Crystal  Space group  Case  Theory  Result
Ti₂W₃SiC₄  P6̄m2  -  DFT-PBE  ΔHf -0.40 eV/atom
zinc beryllium vanadium nitride (ZnBeVN₃)  Cc  -  r2SCAN+rVV10  atomic volume 9.9 Å3/atom
potassium vanadium oxide (K₄V₂O₇)  C2/m  -  DFT (r2SCAN)  mass density 2.73 g cm⁻³; decomposition energy ΔEd (compound minus competing phases) -9 meV atom⁻¹; cohesive energy per atom 4.98 eV/atom
Mg₃PCl₃  Pm3̄m  start: HSE06  G₀W₀@HSE06  smallest direct quasiparticle gap from G0W0 on top of HSE06 4.59 eV; excess of the smallest direct quasiparticle bandgap over the fundamental one in one-shot GW from HSE06 0.03 eV